| Crystal | Symmetry | System | Method | Remark | Result |
|---|---|---|---|---|---|
| ZnInGaO$_{4}$ (zinc indium gallium oxide) | R3m | vanadium incorporated on the In sublattice, modeled as ordered, spin-1/2 defects of charge +1 at 1 × 10²⁶ m⁻³, scattering by free carriers omitted | PBEsol (partly with r²SCAN force constants) + T-matrix and Boltzmann transport | the same calculation in r2SCAN missed its lab check on dopants that give free carriers; leaves out scattering by the defect's spin or reorientation; the change in the bonds probably reaches beyond the atoms calculated; the real, disordered material conducts heat much less well; sensitive to a small gap between the defect's levels | mean inverse phonon lifetime at 0.5 THz from the defect mass difference alone 0.0053 ns⁻¹; mean inverse phonon lifetime at 1 THz from the defect mass difference alone 0.081 ns⁻¹; mean inverse phonon lifetime at 1.5 THz from the defect mass difference alone 0.41 ns⁻¹; mean inverse phonon lifetime at 2 THz from the defect mass difference alone 0.92 ns⁻¹; mean inverse phonon lifetime at 3 THz from the defect mass difference alone 10 ns⁻¹; mean inverse phonon lifetime at 4 THz from the defect mass difference alone 18 ns⁻¹ |
| amorphous In-Zn oxide (In:Zn = 2:1) | - | In atom (bonded to 6 O; 3.57 Å from the defect) at an O vacancy (charge +2; the missing O was bonded to 2 In and 1 Zn; nearest metals Zn at 1.5 Å, In at 2.1 Å, Zn at 2.7 Å, In at 2.9 Å and Zn at 3.1 Å) | LAK on r²SCAN geometries | such values missed their lab check, which had only other elements; a learned potential made the glass | C_Q(¹¹⁵In) -149 MHz |
| TaC (tantalum carbide) | Fm$\bar{3}$m | bound P–vacancy pair, with the vacancy on the Ta site,, P coordinated by 3 C, vacancy formation energy included, P referenced to P2 gas and removed Ta to elemental Ta | r²SCAN+rVV10 on rescaled r²SCAN geometries | not checked against measurements | E$_{sol}$ (no ZPE) 3.54 eV; dissolution energy with r2SCAN zero-point correction 3.57 eV |
| indium zinc oxide (amorphous, 1 In per 3 Zn) | - | O atom (bonded to 2 In and 2 Zn at 1.98 to 2.12 Å), defect-free quenched configuration #5 | LAK on r²SCAN geometries | such values missed their lab check; a learned potential made the glass | nuclear quadrupole coupling constant C_Q of ¹⁷O -2.09 MHz |
| Si-N bond breaking by 2 HF (aqueous, Si3N4 cluster model SiH(OH)$_{2}$-NHSiH$_{3}$) | - | extra explicit H2O: 3, etchant: 1 mol/L, preassociated, mechanism: associative | ωB97M-V/SMD//B3LYP-D4 | this method missed its lab check; ωB97M-V's Si-N barriers are far below those from measured etch rates | ΔG‡ at 25 °C (maximum rise in G from the reactants or any prior minimum) 46.0 kJ mol⁻¹; log10 of the per-bond transition state theory rate in s⁻¹ at 25 °C with 1 M preformed etchant complex 4.7 |
| Ni3Si | Pm-3m | Pt migration by the vacancy mechanism, on Ni's site, paired with a vacancy of Ni | RPBE on r²SCAN geometries | the same calculation in r2SCAN missed its lab check; an upper bound | E$_{a}$ for diffusion at constant c$_{v}$ 0.89 eV |
| heavily Ge-doped InN (P6₃mc) at a doping level of 4.5×10²⁰ cm⁻³ (1.39% of In replaced) | - | neutral dopants arranged periodically, fixed undoped r2SCAN cell, without spin-orbit interaction | TASK on r²SCAN geometries | not checked against measurements | Fermi energy referenced to the CBM (RBA, dopant-free host, same electron density) 1.173 eV; N(E$_{F}$) of the undoped host with rigid bands filled to the same electron concentration 9.7e+20 per eV per cm³ |
| amorphous In-Ga oxide (In:Ga = 1:1) | - | O atom (bonded to 3 In and 1 Ga; to 2 In and 1 Ga without the defect; 2.74 Å from the defect) at interstitial H (charge -1; as H on metal; nearest metals In at 1.8 Å, In at 2.0 Å, Ga at 3.1 Å, Ga at 3.5 Å and Ga at 3.7 Å) | DFT (r2SCAN) | such values missed their lab check; a learned potential made the glass; usually not the lowest form at this charge | nuclear quadrupole coupling constant C_Q of ¹⁷O 2.47 MHz; EFG tensor asymmetry 0.65 |
| O vacancy near the a-Al$_{2}$O$_{3}$/monolayer-MoS$_{2}$ interface | - | in a-Al$_{2}$O$_{3}$, 2.8 Å from interface 2, site bonded to 3 Al, E$_{F}$ at the monolayer MoS$_{2}$ VBM, referenced to molecular O$_{2}$ | HISS | one site in one model; a nearby site is lower; a lower state of another sort isn't counted; a lower structure may be missing; not checked against measurements | ΔE$_{f}$, charge state +2 1.30 eV |
| bare Ni(111) substrate | - | ordered monolayer of the carboxylic acid C11H5F17O2 (R-COOH → RCOO* + ½ H2, R = 1H,1H,2H,2H-perfluorodecyl), 1-molecule cell, 3.21 molecules/nm² | rev-vdW-DF2 | this kind of calculation missed its lab check; such tilts were far too large | tail tilt angle θ from the surface normal 39 degrees |
| diffusion of the interstitial H along the (112)[1-10] symmetric tilt grain boundary in θ-CuAl2 | - | - | DFT (r2SCAN) | not checked against measurements | migration energy along [1$\bar{1}$0] 0.79 eV; migration energy along [11$\bar{1}$] 0.71 eV; minimum migration barrier over directions, relative to the bulk value 0.61 eV; migration barrier in the easiest direction minus the bulk's, plus the segregation energy 0.48 eV |
| H/Si$_{0.5}$Ge$_{0.5}$(100)-(2×1) at a coverage of one H on each dimer atom | - | etch step (*Ge)2(*SiH)Ge• + Br2(g) → (*Ge)2(*SiH)GeBr + Br(g) (the dangling bond taking Br from Br2), simulation box with 1.22 nm² in-plane area | HSE06-D3(BJ)//r²SCAN+rVV10 | not checked against measurements; its electronic state is in doubt; one random arrangement of the alloy; other bonds change too; the by-product is still bonded | E$_{des}$ of the gaseous product 0.91 eV |
| β-Si3N4(0001) with 6.0 NH2 and 6.0 NH per nm² | - | reaction N-H* + VCl4 → N-VCl3* + HCl (first ligand exchange), 1.50 nm² cell | r²SCAN+rVV10 | - | q$_{Bader}$ of the reacting N atom at the TS -1.59 e; q$_{Bader}$ of the reacting H atom at the TS 0.39 e; q$_{Bader}$ of the reacting V atom at the TS 1.88 e; q$_{Bader}$ of the reacting Cl atom at the TS -0.49 e |
| Mg-doped BAs (F-43m, 3.12% of B sites substituted, 1.1×10²¹ cm⁻³) | - | neutral dopants arranged periodically, fixed undoped r2SCAN cell, without spin-orbit interaction | LAK on r²SCAN geometries | the same calculation in HSE06 missed its lab check | calculated shift in band-gap energy when the undoped host is given as many holes, balanced by a uniform negative background charge 0.018 eV; optical mass m$_{opt}$ with the acceptors replaced by host atoms and jellium at the same hole count 0.358 mₑ; unscreened plasma energy of the undoped host at the same hole concentration with a jellium background 2.10 eV |
| Sr-doped antipolar o-ZrO$_{2}$ (Pbca), Sr on 3.12% of cation sites, 1.56% compensating and 3.12% uncompensated V_O as fractions of O sites | - | 0 GPa, Zr$_{31}$SrO$_{61}$ quasirandom supercell, single configuration | HSE06 on r²SCAN+rVV10 geometries | not checked against measurements | ΔE relative to the polar Pca2_1 phase -5.6 meV per formula unit |
| gas-phase conversion of GeCl$_{2}$F$_{2}$ to GeClF$_{3}$ via protonolysis by HF with release of HCl | - | - | ωB97X-D3(BJ) | - | Ge–Cl bond distance (reacting bond, first reactant) 2.09 angstrom; Mayer bond order in reactant 1 of the Ge–Cl bond involved in the reaction 1.15; q$_{Hirshfeld}$(Ge) in the first reactant 0.58 e; internuclear distance of the reacting H–F bond in the second reactant 0.93 angstrom; Mayer bond order (MBO) of the reactive H–F bond in the second reactant 0.97 |
| product complex of the gas-phase silylation Ru(CH2CHCH2)2(cod) + Si2H6 → Ru(CH2CHCH2)(SiH3)(cod) + SiH3CH2CHCH2 | - | singlet; cod: 1,5-cyclooctadiene | ωB97M-V//ωB97X-D3(BJ) | not checked against measurements | enthalpy relative to the separated reactants at 298 K -42.1 kJ mol⁻¹ |
| antipolar orthorhombic (Pbca) Hf0.5Zr0.5O2 with Ce on 12.5% of the cation sites | - | clamped to the polar phase's (111) plane at +2% biaxial strain, in its own lowest orientation, one quasi-random Hf14Zr14Ce4O64 cell | DFT-LDA | not checked against measurements | energy relative to the polar orthorhombic Pca2_1 film 2.0 meV per formula unit |
| O vacancy decorated with NH near the interface of amorphous Al$_{2}$O$_{3}$ on amorphous InGaZnO$_{4}$ | - | 0.7 Å into the a-InGaZnO$_{4}$ from interface 2 | hybrid DFT (HSE06) | one site in one model; the passivant doesn't stay bonded at the defect | total spin magnetisation in charge state +6 0.00 μB |
| one incorporated water molecule, molecular or as an OH pair, in amorphous In-Ga-O with atomic ratio In:Ga = 2:1 | - | average over sites adjacent to voids | HISS | a learned potential made the glass; not checked against measurements, and a related check on crystals missed | relative energy of the two-OH form (intact molecule taken as zero) -0.68 eV |
| a-HfO$_{2}$ (6.7 OH/nm²) | - | C atom (in C4H10O3P; bonded to 2 H and 2 C; one of 2 alike) of reacted BuPO3H2 (split into C4H10O3P (on Hf) and H (on O)), θ = 0.42 nm⁻² | r²SCAN+rVV10 | one small patch, and a learned potential made the glass; other products may be lower | length of the shortest carbon–hydrogen bond 1.09 angstrom; distance from C to its farthest bonded H neighbor 1.10 angstrom; interatomic distance between bonded C atoms 1.53 angstrom; height z (z = 0 at the top heavy atom of the adsorbate-free surface) 1.7 angstrom |
| indium gallium oxide (amorphous, 1 In per 2 Ga) | - | H atom (neighbours Ga at 1.63 Å (which has 4 O), Ga at 1.95 Å (5 O); nearest O at 2.44 and 2.44 Å) at interstitial H (charge -1; as H on metal; nearest metals Ga at 1.6 Å, Ga at 2.0 Å, Ga at 2.9 Å, Ga at 3.0 Å and In at 3.1 Å) | DFT (r2SCAN) | such values missed their lab check, which had only other elements; a learned potential made the glass; usually not the lowest form at this charge | quadrupolar coupling C_Q(²H) 0.068 MHz; EFG tensor asymmetry 0.17 |
| α-Al2O3 | R-3c | Hf on Al's site next to Zr on Al's site, charge 0, atom: O with 2 Al at 1.83 to 1.84 Å, 1 Hf at 2.15 Å and 1 Zr at 2.19 Å, 2.1 Å from the defect | DFT (r2SCAN) | - | ground-state q$_{Bader}$(O) -1.54 e; change in O Bader charge relative to the perfect crystal 0.13 e |
| MoF$_{6}$ adsorbed on silicon-terminated Mo$_{3}$Si(110) after deposition of 8.9 at./nm² of silicon | - | slab area 1.35 × 10⁻¹⁴ cm² per cell | optB88-vdW//rev-vdW-DF2 | the same calculation in rev-vdW-DF2 missed its lab check on clean surfaces | ΔE$_{ads}$ (negative for stable adsorption) -1.93 eV; ΔΔE_ads vs. clean surface (positive = weaker binding) 0.30 eV |